Simulation summary

crystal & space group & system & theory & remark & result \\
\hline
ZrO2(100) thin-film capacitor (tetragonal P42/nmc polymorph) with Ta-terminated TaN(111) electrodes at zero bias (short circuit) & - & 8 cation planes thick, clamped to the polar phase's lattice, pseudocubic indices, fourfold axis in the plane along the polar phase's long axis, rock-salt TaN strained to fit the film, abrupt single-domain model & LDA on r2SCAN+rVV10 geometries & the same calculation in HSE06 missed its lab check; an electrode reconstructed; a band edge may be pinned at the Fermi level & electron barrier (mean of both interfaces) 0.32 eV; hole barrier (mean of both interfaces) 3.69 eV \\
hexagonal La2O3 & - & Ni_{La} defect, charge -1, spin 1, about C3v symmetry, nucleus: Ni with 4 O at 2.00 to 2.03 Å, part of the defect and with the most spin & DD-PBE0 on HSE06 geometries & transition-metal guests' couplings missed their lab check; the orbital term is left out, and may be large & axial ⁶¹Ni hyperfine coupling b (A∥ = a + 2b) 1.07 MHz \\
conversion of aqueous [Hg(NO3)(H2O)5]⁺ and NO3⁻ into dissolved [Hg(NO3)2(H2O)4] plus H2O & - & ligand, in any protonation state: nitrate & LC-ωPBE-D3(BJ)/SMD//B3LYP-D4 with no outer waters & the same calculation in ωB97M-V/SMD missed its lab check; the method's mean absolute error on like measurements is 10.4 log units & log10 of the binding constant at 25 °C 0.0 \\
second transition state in the aqueous cleavage of the Si-F bond of Si(OH)3-F by acid hydrolysis with H3O⁺ & - & 4 further explicit waters, etchant at 1 mol/L, associative path; at this point: Si-F breaks and 3 H transfers & ωB97M-V/SMD//B3LYP-D4 & - & Si-F Wiberg bond order (bond to the leaving group) 0.20; intrinsic atomic orbital charge on the central Si 1.92 e; intrinsic atomic orbital charge on the leaving F -0.63 e \\
bare Ru(0001) & - & band of the W-F stretch of F bonded to Ru and W (the higher in wavenumber of 2 such; one mode per cell) at the reacting site before the step WF5* → WF4* + F* (earlier: WF6 dissociates at its bond to F), 1.0 nm² cell & DFT-PBEsol & - & mean length of the stretching bonds 2.024 Å \\
zinc-blende ZnS & F-43m, #216 & Na_{Zn}–Vac_{S} center, in its lowest form at each charge & DFT-HSE06 & not checked against measurements & lowest principal value of the elastic dipole (positive if it expands the crystal) (charge -1, Fermi level at the valence band top) -8.6 eV; middle principal value of the elastic dipole (positive if it expands the crystal) (charge -1, Fermi level at the valence band top) -8.6 eV; highest principal value of the elastic dipole (positive if it expands the crystal) (charge -1, Fermi level at the valence band top) -2.3 eV \\
monolayer MoSe2 on a polar monolayer of CuBiP2Se6 & - & 2×2 on 1×1 cells, the polar layer strained to fit, the polar layer's dipole away from MoSe2, which lies on its side without the Cu & optB86b-vdW & not checked against measurements; sensitive to the choice of valence shells & interlayer binding energy 20.12 meV/Å²; interlayer spacing between the facing atomic planes 3.360 Å \\
gaseous LaBr2(NH2) & - & name: amidodibromolanthanum & G0W0@ωB97X-D3(BJ)//ωB97X-D3(BJ) & not checked against measurements & binding energy of occupied level 7 (counted from the highest, with levels of like energy grouped) 16.0 eV; binding energy of occupied level 8 (counted from the highest, with levels of like energy grouped) 22.4 eV; binding energy of occupied level 9 (counted from the highest, with levels of like energy grouped) 24.9 eV; binding energy of occupied level 10 (counted from the highest, with levels of like energy grouped) 26.7 eV; binding energy of occupied level 11 (counted from the highest, with levels of like energy grouped) 26.7 eV; binding energy of occupied level 12 (counted from the highest, with levels of like energy grouped) 27.3 eV \\
Na adatom on Mo(110) & - & - & DFT-PBEsol & the same calculation in r2SCAN+rVV10 missed its lab check on barriers & hopping diffusion barrier in the easiest direction 0.041 eV \\
non-crystalline Ga-Zn oxide of metal composition Ga:Zn = 1:1 & - & O atom (bonded to 1 Ga and 3 Zn; 3.03 Å from the defect) at an O vacancy (charge +2; the missing O was bonded to 2 Ga and 2 Zn; nearest metals Ga at 2.2 Å, Zn at 2.4 Å, Zn at 2.5 Å, Ga at 2.6 Å and Ga at 3.2 Å) & HSE06 on r2SCAN geometries & such values missed their lab check; a learned potential made the glass & quadrupole coupling C_Q of ¹⁷O 2.13 MHz \\
GaAs(110) slab with each top Ga terminated by a single OH and each top As by a single H & - & surface O atom (bonded to Ga, and to Al of the adsorbate; 0.1 Å below the adsorbate-free surface's top heavy atom) beside the adsorbed product of the step O-H* + AlMe3 → O-AlMe2* + CH4, coverage 0.74 per nm² & HSE06 ΔSCF on r2SCAN+rVV10 geometries & its lab check passed, but had no case like this; the surface is metastable, as it has a lower form; the product may have lower forms & core-level O 1s binding energy (from the vacuum level of the adsorbate-free surface, calibrated to one measured line) 533.82 eV \\
Rh(111) with no preadsorbed species & - & band of the symmetric Ti-Cl stretch of Cl bonded to Rh and Ti (mixed with the Rh-Cl stretch of Cl bonded to Rh and Ti; one mode per cell) at the reacting site after the step TiCl4 → TiCl3* + Cl*, 1.0 nm² cell & rev-vdW-DF2 & not checked against measurements; the product may have lower forms & infrared intensity (per cell, field normal to the surface) 13 km/mol \\
HF* on Co/Si-terminated CoSi2(110) & - & - & rev-vdW-DF2 & this method missed its lab check on binding energies & harmonic free energy of adsorption at 10 Pa (200 °C) 0.70 eV; harmonic free energy of adsorption at 10 Pa (300 °C) 0.89 eV; harmonic free energy of adsorption at 10 Pa (400 °C) 1.07 eV \\
CuBr(110) surface & - & reaction Cu* + Br* + pyridine(g) → Cu vacancy + CuBr(py)(g) (py = pyridine) at a top Cu atom (originally bonded to 3 Br), 1.78 nm² cell & ωB97M-V//r2SCAN+rVV10 & not checked against measurements; the whole slab distorted, so it may not be the real surface & overall reaction energy per atom removed 1.03 eV \\
AlSb & F-43m & recoiling Al atom, bonded to 4 Sb, 144-atom cell at 0 K, kicked about 3° off [110], 38° from pointing at a bonded neighbour, on a line that passes 0.2 Å from the Al atom 4.4 Å ahead, one trajectory after a recoil of 24.8 eV & r2SCAN molecular dynamics & - & number of vacant Al sites left 1; number of vacant Sb sites left 0.00; number of atoms left out of place (interstitial, shifted or on another element's site) 1; number of atoms that took a like atom's site 1; final distance of the struck atom from its site 9.2 Å \\
the first transition state in the aqueous cleavage of the Si-Si bond of SiH(SiH3)2-SiH3 (a cluster model of silicon) by HF & - & 4 further explicit waters, etchant at 1 mol/L, associative path; at this point: Si-F forms and 2 H transfers & B3LYP-D4/C-PCM & - & Si-Si distance (bond to the leaving group) 2.442 Å; magnitude of the imaginary frequency 39 cm-1; Si-F distance (forming bond) 2.004 Å; angle between the forming bond and the bond to the leaving group 176 degrees \\
one Sn_Si substitutional defect at 2.7 Å depth under the h-MoSi2(10-11) surface with Si termination & - & - & rev-vdW-DF2 & this method missed its lab check on pure metals & substitution energy (Sn taken from solid α-Sn, Si returned to solid Si) 1.81 eV; segregation energy (from the like site 4.5 Å deep, negative if this site is favored) -0.17 eV \\
ferroelectric orthorhombic HfO2 & - & C_{O}–Y_{Hf} center, charge 0, spin 1/2, on the O site with 4 Hf at a mean 2.18 Å, about C1 symmetry, nucleus: O with 1 C at 1.44 Å and 4 Hf at 2.16 to 2.74 Å, 1.44 Å from the atom with the most spin & PBEsol on HSE06 geometries & the electron may be partly the host's own & isotropic ¹⁷O hyperfine coupling a -4.27 MHz; axial ¹⁷O hyperfine coupling b (A∥ = a + 2b) -17.8 MHz; quadrupole coupling eQVzz/h of ¹⁷O -7.22 MHz; net spin on the atom (in its Voronoi cell) 0.107 electrons \\
CO-precovered (7.8 nm⁻²), Si-terminated NiSi2(111) with adsorbed SiH2I2 & - & 1.15 nm² cell & optB88-vdW//rev-vdW-DF2 & the same calculation in rev-vdW-DF2 missed its lab check on clean surfaces; the surface itself rearranges; the layer rearranges into a lower form than its reference; the layer has a lower arrangement that the search missed; the layer is metastable & adsorption energy (negative if bound) -0.65 eV; change in adsorption energy from the clean surface (positive if weaker) -0.01 eV \\
clean 2×2 adatom–rest-atom reconstructed Si(111) & - & etch step PF3(g) → F (on 1 Si) + PF2 (on 1 Si), with the surface's Si-Si and Si-Si parted, and Si-Si formed (PF3 breaking its P-F bond), 1.54 nm² cell & transition-state theory on rev-vdW-DF2//r2SCAN+rVV10 & not checked against measurements; a lower path may exist & log10 of the rate of crossing the barrier in s⁻¹ (from the gas at 1 Torr, per free site, 25 °C) -8.1; log10 of the rate of crossing the barrier in s⁻¹ (from the gas at 1 Torr, per free site, 250 °C) -3.8; log10 of the rate of crossing the barrier in s⁻¹ (from the gas at 1 Torr, per free site, 600 °C) -1.4; log10 of the rate constant of crossing the barrier in s⁻¹ (from the adsorbed state, 25 °C) -2.1; log10 of the rate constant of crossing the barrier in s⁻¹ (from the adsorbed state, 250 °C) 4.0; log10 of the rate constant of crossing the barrier in s⁻¹ (from the adsorbed state, 600 °C) 7.2 \\
gas-phase dissociative ionization e⁻ + SiMe3(NHtBu) → SiMe3 + NHtBu⁺ (rearranged) + 2 e⁻ & - & - & CCSD(T)//ωB97X-D3(BJ) & not checked against measurements & thermochemical threshold energy at 0 K 9.44 eV \\
non-crystalline In-Zn oxide of metal composition In:Zn = 1:5 & - & Zn atom (bonded to 4 O; to 5 O without the defect; 3.11 Å from the defect) at interstitial H (charge +1; as a hydroxyl; nearest metals Zn at 2.4 Å, Zn at 2.4 Å, Zn at 2.6 Å, Zn at 2.6 Å and In at 2.7 Å) & HSE06 on r2SCAN geometries & such values missed their lab check; a learned potential made the glass & quadrupole coupling C_Q of ⁶⁷Zn -20.1 MHz \\
initially bare Al(111), then modified (added O: 3.6 per nm²) & - & recoil ejection of O from the surface, kick along the outward normal to the O atom, which has 3 O-Al bonds to the surface and is outermost, 0.83 nm² cell at 0 K & RPBE on r2SCAN geometries & the same calculation in r2SCAN missed its lab check on differences between elements' cohesive energies & frozen-atom removal energy (to take neutral O far away with every atom frozen) 7.29 eV \\
gas-phase formation of InH2F and HF from InHF2 and H2 by protonolysis & - & - & ωB97X-D3(BJ) & - & activation entropy at 298 K and 1 bar (from separated reactants, singlet path) -109.0 J/(mol K); zero-point contribution to the activation enthalpy (from separated reactants, singlet path) 9.2 kJ/mol \\